Relaxed structures from a DFT study of W on Ge's site at the 30° Shockley partial in Ge (Fd-3m)

They can include metastable forms and reference structures, such as a clean host or a free molecule. Learned potentials proposed many of the starting structures, and made any amorphous part.

The defect in the dipole's cell (Ge575W, charge -1, net moment 1 μB), relaxed in r2SCAN:
576
Lattice="21.4749 -19.7064 0.976 20.3655 19.7064 -0.8394 0 0 16.0607" pbc="T T T"
Ge 12.511 9.422 -0.34
Ge 28.781 10.242 -0.26
Ge 17.228 6.148 -0.161
Ge 26.511 6.952 -0.158
Ge 19.526 9.421 -0.152
Ge 26.48 9.403 -0.183
Ge 14.852 10.236 -0.227
Ge 14.871 12.706 -0.219
Ge 17.284 3.689 -0.085
Ge 24.202 6.136 -0.117
Ge 19.551 6.962 -0.127
Ge 21.847 10.236 -0.142
Ge 21.849 12.695 -0.121
Ge 17.209 13.524 -0.14
Ge 24.166 13.513 -0.142
Ge 17.262 15.989 -0.072
Ge 24.199 15.971 -0.082
Ge 21.96 2.863 -0.033
Ge 24.268 3.682 -0.047
Ge 19.606 16.812 -0.04
Ge 19.757 -0.411 0.1
Ge 26.871 -0.396 0.107
Ge 15.199 0.407 0.082
Ge 22.059 0.407 0.089
Ge 29.224 0.433 0.108
Ge 19.895 -2.865 0.201
Ge 12.934 -0.428 0.159
Ge 12.969 -2.899 0.291
Ge 26.916 -2.851 0.29
Ge 29.311 -6.972 0.427
Ge 10.747 -6.3 0.466
Ge 31.634 -6.126 0.524
Ge 10.739 -3.894 0.462
Ge 31.633 -3.652 0.46
Ge 8.412 -7.031 0.592
Ge 6.137 -2.896 0.702
Ge 34.006 -2.941 0.671
Ge 33.973 -0.5 0.897
Ge 6.194 -0.41 0.874
Ge 3.936 0.428 0.968
Ge 41.265 -0.421 1.105
Ge 38.977 0.428 1.143
Ge 4.231 2.886 1.198
Ge 6.601 3.685 1.28
Ge 6.647 6.152 1.368
Ge 34.573 3.806 1.508
Ge 34.607 6.232 1.542
Ge 8.996 6.937 1.581
Ge 11.342 10.267 1.639
Ge 13.714 6.137 1.748
Ge 29.984 6.983 1.705
Ge 29.955 9.427 1.712
Ge 9.595 -0.651 1.795
Ge 32.436 2.653 1.846
Ge 11.437 2.811 1.755
Ge 13.758 3.671 1.836
Ge 27.689 6.133 1.834
Ge 16.043 6.962 1.828
Ge 16.028 9.426 1.797
Ge 25.32 10.223 1.829
Ge 25.314 12.674 1.846
Ge 18.468 2.865 1.947
Ge 27.756 3.676 1.909
Ge 20.721 6.139 1.891
Ge 23.036 6.954 1.887
Ge 23.007 9.409 1.863
Ge 18.357 10.242 1.85
Ge 18.367 12.705 1.87
Ge 20.695 13.522 1.894
Ge 23.067 16.806 1.949
Ge 25.451 2.863 1.959
Ge 20.782 3.682 1.958
Ge 20.741 15.982 1.96
Ge 16.292 -0.417 2.141
Ge 23.276 -0.412 2.083
Ge 11.745 0.383 2.138
Ge 18.593 0.411 2.103
Ge 25.583 0.406 2.057
Ge 18.766 -16.8 2.18
Ge 21.09 -15.977 2.164
Ge 21.143 -13.515 2.246
Ge 21.079 -3.681 2.217
Ge 16.424 -2.872 2.231
Ge 23.393 -2.866 2.225
Ge 30.493 -0.226 2.215
Ge 16.542 -12.662 2.305
Ge 23.47 -12.699 2.262
Ge 16.537 -10.218 2.334
Ge 23.489 -10.234 2.298
Ge 18.846 -9.402 2.294
Ge 25.819 -9.419 2.346
Ge 18.821 -6.951 2.282
Ge 25.816 -6.949 2.33
Ge 21.134 -6.135 2.273
Ge 14.131 -3.708 2.296
Ge 28.138 -3.636 2.331
Ge 14.174 -6.162 2.35
Ge 28.148 -6.116 2.408
Ge 9.579 -3.008 2.435
Ge 30.47 -2.74 2.411
Ge 30.489 -10.284 2.512
Ge 11.899 -9.459 2.463
Ge 11.883 -7.021 2.484
Ge 32.824 -6.955 2.568
Ge 7.256 -6.221 2.616
Ge 35.165 -6.145 2.738
Ge 7.275 -3.782 2.654
Ge 35.18 -3.668 2.751
Ge 7.57 0.375 2.798
Ge 37.535 -2.863 2.888
W 32.89 0.395 2.87
Ge 2.819 -0.426 2.97
Ge 0.535 0.423 3.019
Ge 37.685 -0.38 3.073
Ge 35.45 0.658 3.077
Ge 7.801 2.823 3.269
Ge 35.753 3.062 3.497
Ge 10.177 6.079 3.626
Ge 33.425 7.016 3.566
Ge 10.174 3.583 3.688
Ge 31.168 3.788 3.683
Ge 31.114 6.215 3.71
Ge 12.513 6.939 3.727
Ge 12.512 9.424 3.675
Ge 28.797 10.228 3.744
Ge 26.521 6.958 3.842
Ge 26.486 9.41 3.826
Ge 14.846 10.255 3.784
Ge 14.855 12.733 3.789
Ge 14.956 2.855 3.889
Ge 28.911 2.862 3.926
Ge 17.279 3.681 3.931
Ge 17.223 6.141 3.854
Ge 24.212 6.136 3.892
Ge 19.547 6.958 3.887
Ge 19.527 9.418 3.86
Ge 21.848 10.235 3.871
Ge 21.857 12.696 3.889
Ge 17.194 13.544 3.866
Ge 24.178 13.512 3.868
Ge 17.228 16.014 3.925
Ge 24.221 15.972 3.926
Ge 28.957 0.387 4.048
Ge 21.966 2.863 3.976
Ge 24.272 3.68 3.956
Ge 19.575 16.821 3.97
Ge 19.804 -0.41 4.099
Ge 26.672 -0.407 4.12
Ge 15.078 0.403 4.128
Ge 22.104 0.409 4.083
Ge 22.219 -16.812 4.162
Ge 24.559 -15.984 4.189
Ge 17.689 -15.902 4.224
Ge 17.599 -3.69 4.238
Ge 19.903 -2.866 4.212
Ge 12.769 -0.454 4.235
Ge 17.701 -13.463 4.295
Ge 24.62 -13.523 4.273
Ge 20.009 -12.663 4.265
Ge 26.96 -12.713 4.341
Ge 20.01 -10.213 4.299
Ge 22.326 -9.408 4.302
Ge 15.347 -6.968 4.346
Ge 22.302 -6.953 4.29
Ge 17.653 -6.143 4.292
Ge 24.622 -6.145 4.32
Ge 24.574 -3.689 4.255
Ge 12.972 -2.901 4.312
Ge 26.888 -2.857 4.294
Ge 13.067 -10.262 4.439
Ge 26.987 -10.242 4.368
Ge 15.368 -9.417 4.353
Ge 29.333 -6.944 4.443
Ge 29.325 -9.429 4.489
Ge 10.7 -6.172 4.488
Ge 31.669 -6.088 4.543
Ge 10.683 -3.709 4.492
Ge 31.666 -3.594 4.466
Ge 8.41 -7.029 4.605
Ge 6.182 -2.929 4.706
Ge 34.046 -2.813 4.776
Ge 6.394 -0.461 4.819
Ge 4.092 0.408 4.929
Ge 34.37 -0.353 5.124
Ge 41.148 -0.407 5.116
Ge 38.836 0.446 5.15
Ge 32.062 0.634 5.237
Ge 4.255 2.877 5.199
Ge 6.617 3.679 5.274
Ge 6.658 6.15 5.372
Ge 34.565 3.833 5.516
Ge 34.57 6.256 5.569
Ge 9.004 6.94 5.59
Ge 32.273 3.018 5.712
Ge 29.972 6.996 5.746
Ge 29.95 9.436 5.746
Ge 11.346 10.273 5.654
Ge 11.409 2.792 5.785
Ge 13.705 6.125 5.767
Ge 16.037 6.956 5.84
Ge 16.025 9.425 5.802
Ge 25.32 10.219 5.843
Ge 13.743 3.653 5.856
Ge 27.723 3.697 5.904
Ge 20.725 6.138 5.902
Ge 27.674 6.15 5.853
Ge 23.039 6.952 5.896
Ge 23.007 9.407 5.875
Ge 18.356 10.243 5.857
Ge 18.368 12.709 5.868
Ge 25.31 12.669 5.865
Ge 20.699 13.523 5.898
Ge 23.074 16.809 5.947
Ge 18.474 2.863 5.957
Ge 25.428 2.867 5.981
Ge 20.786 3.682 5.969
Ge 20.744 15.985 5.955
Ge 16.33 -0.418 6.107
Ge 23.231 -0.414 6.131
Ge 30.105 -0.43 6.13
Ge 18.622 0.41 6.084
Ge 25.52 0.411 6.114
Ge 18.755 -16.797 6.208
Ge 21.084 -15.98 6.19
Ge 21.072 -3.685 6.235
Ge 16.429 -2.873 6.237
Ge 23.384 -2.869 6.242
Ge 21.135 -13.518 6.264
Ge 16.526 -12.669 6.319
Ge 23.461 -12.701 6.282
Ge 23.481 -10.239 6.314
Ge 18.839 -9.407 6.313
Ge 18.813 -6.955 6.304
Ge 25.799 -6.967 6.344
Ge 21.127 -6.141 6.292
Ge 14.136 -3.711 6.316
Ge 28.085 -3.683 6.343
Ge 11.579 0.357 6.261
Ge 16.527 -10.222 6.353
Ge 25.81 -9.43 6.364
Ge 11.886 -7.024 6.448
Ge 14.179 -6.164 6.359
Ge 28.127 -6.148 6.423
Ge 30.416 -2.853 6.427
Ge 30.494 -10.279 6.525
Ge 11.897 -9.46 6.451
Ge 32.831 -6.947 6.587
Ge 7.251 -6.229 6.636
Ge 9.55 -3.001 6.584
Ge 7.255 -3.791 6.701
Ge 35.169 -6.132 6.765
Ge 35.204 -3.648 6.826
Ge 37.565 -2.863 6.932
Ge 2.866 -0.42 6.907
Ge 7.395 0.412 6.918
Ge 0.57 0.424 6.961
Ge 37.681 -0.388 7.168
Ge 9.531 -0.648 7.255
Ge 35.374 0.513 7.279
Ge 7.767 2.845 7.301
Ge 35.651 2.965 7.486
Ge 10.169 6.085 7.643
Ge 33.421 7.04 7.607
Ge 10.157 3.591 7.707
Ge 31.125 6.197 7.747
Ge 12.509 6.938 7.742
Ge 12.515 9.422 7.688
Ge 31.146 3.748 7.769
Ge 26.478 9.408 7.845
Ge 14.852 10.245 7.793
Ge 28.78 10.244 7.761
Ge 14.873 12.721 7.799
Ge 14.973 2.854 7.901
Ge 28.868 2.901 7.928
Ge 17.289 3.685 7.942
Ge 17.233 6.143 7.862
Ge 24.199 6.139 7.912
Ge 19.554 6.961 7.899
Ge 26.507 6.959 7.864
Ge 19.529 9.421 7.87
Ge 21.85 10.235 7.884
Ge 21.851 12.695 7.901
Ge 17.214 13.528 7.878
Ge 24.169 13.511 7.883
Ge 17.27 15.991 7.942
Ge 24.2 15.97 7.94
Ge 21.953 2.863 7.997
Ge 24.258 3.685 7.978
Ge 19.612 16.813 7.982
Ge 19.753 -0.412 8.132
Ge 26.703 -0.412 8.132
Ge 15.205 0.406 8.112
Ge 22.052 0.407 8.118
Ge 28.981 0.448 8.096
Ge 22.236 -16.814 8.17
Ge 17.62 -15.966 8.241
Ge 24.575 -15.99 8.193
Ge 19.893 -2.867 8.231
Ge 12.938 -0.429 8.19
Ge 17.659 -13.509 8.312
Ge 24.627 -13.528 8.281
Ge 19.98 -12.696 8.281
Ge 19.994 -10.238 8.314
Ge 22.314 -9.421 8.319
Ge 22.297 -6.963 8.306
Ge 17.641 -6.141 8.311
Ge 24.618 -6.149 8.336
Ge 17.59 -3.686 8.257
Ge 24.565 -3.69 8.273
Ge 12.971 -2.899 8.321
Ge 26.884 -2.867 8.317
Ge 26.967 -12.724 8.351
Ge 26.987 -10.252 8.382
Ge 15.361 -9.418 8.374
Ge 15.335 -6.969 8.366
Ge 13.046 -10.226 8.466
Ge 29.324 -9.436 8.505
Ge 29.324 -6.953 8.461
Ge 10.748 -6.302 8.497
Ge 10.741 -3.895 8.493
Ge 31.657 -3.607 8.507
Ge 8.413 -7.03 8.62
Ge 31.661 -6.1 8.561
Ge 6.139 -2.901 8.727
Ge 34.028 -2.821 8.848
Ge 6.195 -0.413 8.89
Ge 3.937 0.428 8.979
Ge 41.271 -0.418 9.1
Ge 38.982 0.43 9.14
Ge 4.235 2.884 9.225
Ge 34.223 -0.366 9.309
Ge 6.604 3.685 9.308
Ge 6.65 6.153 9.398
Ge 34.558 3.782 9.552
Ge 34.581 6.221 9.584
Ge 8.999 6.937 9.611
Ge 11.348 10.264 9.668
Ge 9.592 -0.652 9.822
Ge 11.438 2.81 9.784
Ge 32.255 3.011 9.802
Ge 13.716 6.134 9.776
Ge 16.047 6.954 9.849
Ge 29.956 7.026 9.753
Ge 16.034 9.416 9.811
Ge 29.942 9.46 9.755
Ge 13.759 3.669 9.866
Ge 27.719 3.702 9.944
Ge 20.722 6.141 9.922
Ge 27.67 6.157 9.871
Ge 23.039 6.955 9.92
Ge 23.007 9.41 9.894
Ge 18.361 10.238 9.872
Ge 25.321 10.225 9.862
Ge 18.375 12.7 9.889
Ge 25.313 12.676 9.876
Ge 20.702 13.518 9.918
Ge 18.47 2.866 9.98
Ge 25.425 2.869 9.995
Ge 20.785 3.684 9.993
Ge 20.752 15.978 9.981
Ge 23.075 16.805 9.973
Ge 23.239 -0.415 10.132
Ge 30.075 -0.392 10.135
Ge 18.598 0.412 10.14
Ge 25.529 0.412 10.118
Ge 18.765 -16.809 10.213
Ge 21.089 -15.982 10.193
Ge 16.296 -0.415 10.175
Ge 11.744 0.383 10.167
Ge 21.138 -13.523 10.274
Ge 16.524 -12.68 10.341
Ge 23.465 -12.707 10.292
Ge 23.481 -10.245 10.328
Ge 18.836 -9.414 10.326
Ge 18.813 -6.96 10.315
Ge 21.125 -6.143 10.305
Ge 14.131 -3.705 10.328
Ge 21.069 -3.687 10.25
Ge 16.425 -2.871 10.263
Ge 23.38 -2.87 10.26
Ge 16.525 -10.23 10.368
Ge 25.81 -9.432 10.377
Ge 25.797 -6.968 10.36
Ge 14.174 -6.159 10.384
Ge 28.126 -6.148 10.441
Ge 28.082 -3.682 10.365
Ge 30.403 -2.825 10.446
Ge 32.232 0.645 10.406
Ge 30.493 -10.283 10.542
Ge 11.896 -9.451 10.507
Ge 11.882 -7.014 10.522
Ge 9.577 -3.008 10.464
Ge 32.841 -6.957 10.598
Ge 7.258 -6.226 10.649
Ge 7.274 -3.784 10.685
Ge 35.189 -6.164 10.775
Ge 35.237 -3.694 10.829
Ge 7.563 0.373 10.824
Ge 37.605 -2.892 10.937
Ge 2.833 -0.427 10.98
Ge 0.553 0.421 11.025
Ge 37.892 -0.432 11.146
Ge 35.638 0.41 11.217
Ge 7.8 2.82 11.299
Ge 35.705 2.89 11.488
Ge 33.437 7.008 11.623
Ge 10.173 3.579 11.717
Ge 10.176 6.075 11.655
Ge 12.515 9.414 11.704
Ge 31.118 3.876 11.794
Ge 31.101 6.284 11.763
Ge 12.513 6.932 11.755
Ge 14.858 10.218 11.804
Ge 28.796 10.229 11.799
Ge 14.882 12.68 11.806
Ge 14.955 2.856 11.92
Ge 28.885 2.888 11.95
Ge 17.223 6.143 11.883
Ge 24.211 6.139 11.933
Ge 19.547 6.96 11.918
Ge 26.519 6.964 11.891
Ge 19.526 9.42 11.89
Ge 26.483 9.416 11.865
Ge 21.848 10.236 11.902
Ge 21.856 12.696 11.92
Ge 17.214 13.511 11.899
Ge 24.177 13.513 11.9
Ge 21.968 2.866 12.017
Ge 17.279 3.682 11.962
Ge 24.275 3.683 12.006
Ge 17.273 15.971 11.966
Ge 24.22 15.973 11.957
Ge 19.609 16.807 12.002
Ge 19.803 -0.408 12.145
Ge 22.104 0.411 12.141
Ge 28.929 0.418 12.131
Ge 22.224 -16.815 12.189
Ge 17.64 -15.976 12.25
Ge 24.563 -15.987 12.217
Ge 19.902 -2.865 12.248
Ge 26.658 -0.411 12.164
Ge 15.076 0.404 12.16
Ge 17.673 -13.518 12.325
Ge 24.621 -13.525 12.302
Ge 19.988 -12.697 12.294
Ge 19.995 -10.239 12.329
Ge 22.314 -9.423 12.332
Ge 22.294 -6.964 12.321
Ge 17.653 -6.144 12.325
Ge 17.599 -3.69 12.271
Ge 24.564 -3.693 12.289
Ge 12.97 -2.899 12.343
Ge 26.878 -2.864 12.336
Ge 12.767 -0.452 12.266
Ge 26.961 -12.715 12.37
Ge 26.987 -10.245 12.398
Ge 15.369 -9.417 12.388
Ge 15.347 -6.967 12.378
Ge 24.615 -6.152 12.351
Ge 13.071 -10.265 12.478
Ge 29.326 -9.434 12.52
Ge 29.334 -6.95 12.473
Ge 10.697 -6.166 12.523
Ge 10.68 -3.704 12.524
Ge 31.687 -3.603 12.507
Ge 8.408 -7.027 12.648
Ge 31.673 -6.097 12.565
Ge 6.181 -2.929 12.737
Ge 34.088 -2.861 12.834
Ge 6.388 -0.461 12.85
Ge 4.083 0.406 12.961
Ge 32.343 0.62 12.977
Ge 34.501 -0.431 13.21
Ge 41.25 -0.426 13.154
Ge 38.979 0.42 13.202
Ge 4.253 2.875 13.23
Ge 6.615 3.676 13.304
Ge 6.656 6.146 13.402
Ge 34.605 3.751 13.542
Ge 34.602 6.196 13.599
Ge 9.002 6.934 13.62
Ge 32.311 2.964 13.698
Ge 11.344 10.264 13.681
Ge 11.406 2.792 13.816
Ge 13.704 6.124 13.799
Ge 29.989 6.975 13.835
Ge 16.027 9.417 13.838
Ge 29.958 9.423 13.801
Ge 13.741 3.653 13.887
Ge 20.722 6.141 13.936
Ge 27.684 6.146 13.896
Ge 16.037 6.952 13.874
Ge 23.036 6.955 13.933
Ge 23.004 9.41 13.909
Ge 18.357 10.236 13.894
Ge 25.317 10.222 13.881
Ge 18.373 12.7 13.913
Ge 25.307 12.672 13.9
Ge 20.701 13.519 13.935
Ge 18.472 2.868 13.992
Ge 25.452 2.864 14.026
Ge 20.784 3.685 14.006
Ge 27.753 3.694 13.972
Ge 20.752 15.979 13.999
Ge 23.079 16.809 13.986
Ge 16.325 -0.417 14.14
Ge 30.31 -0.356 14.056
Ge 18.615 0.413 14.121
Ge 18.765 -16.813 14.236
Ge 21.086 -15.98 14.214
Ge 23.266 -0.41 14.18
Ge 25.573 0.41 14.188
Ge 21.138 -13.521 14.293
Ge 16.534 -12.681 14.349
Ge 23.463 -12.7 14.31
Ge 23.484 -10.238 14.343
Ge 18.841 -9.412 14.343
Ge 18.816 -6.958 14.335
Ge 21.129 -6.14 14.324
Ge 14.135 -3.71 14.347
Ge 21.076 -3.683 14.269
Ge 16.427 -2.872 14.269
Ge 23.39 -2.866 14.281
Ge 11.574 0.358 14.291
Ge 16.53 -10.23 14.382
Ge 25.813 -9.425 14.393
Ge 25.807 -6.959 14.372
Ge 14.178 -6.163 14.39
Ge 28.137 -6.135 14.449
Ge 28.109 -3.662 14.372
Ge 30.442 -2.812 14.44
Ge 11.899 -9.458 14.485
Ge 11.885 -7.022 14.479
Ge 30.492 -10.287 14.556
Ge 32.831 -6.959 14.615
Ge 9.546 -2.997 14.616
Ge 7.247 -6.224 14.674
Ge 7.251 -3.787 14.736
Ge 35.196 -6.214 14.775
Ge 35.252 -3.768 14.81
Ge 37.595 -2.906 14.952
Ge 2.88 -0.422 14.958
Ge 0.59 0.418 15.024
Ge 7.385 0.412 14.953
Ge 37.823 -0.439 15.182
Ge 9.525 -0.645 15.289
Ge 35.545 0.385 15.307
Ge 7.763 2.845 15.333
Ge 35.677 2.875 15.537
Ge 33.444 7.02 15.625
Ge 10.154 3.589 15.739
Ge 10.167 6.083 15.675
Ge 31.188 6.081 15.795
Ge 12.506 6.938 15.773
Ge 14.969 2.855 15.932
Ge 31.282 3.588 15.885
Ge 28.948 2.868 15.97
Ge 22.233 -16.816 16.201
Ge 24.571 -15.992 16.223
Ge 17.616 -15.981 16.263
Ge 17.668 -13.52 16.341
Ge 24.624 -13.53 16.311
Ge 19.985 -12.697 16.31
Ge 20 -10.236 16.345
Ge 22.32 -9.416 16.348
Ge 22.308 -6.956 16.336
Ge 17.642 -6.141 16.339
Ge 17.591 -3.686 16.286
Ge 24.59 -3.677 16.304
Ge 26.962 -12.729 16.381
Ge 26.981 -10.26 16.411
Ge 15.365 -9.421 16.401
Ge 15.336 -6.971 16.393
Ge 24.632 -6.138 16.366
Ge 13.054 -10.242 16.484
Ge 29.314 -9.45 16.534
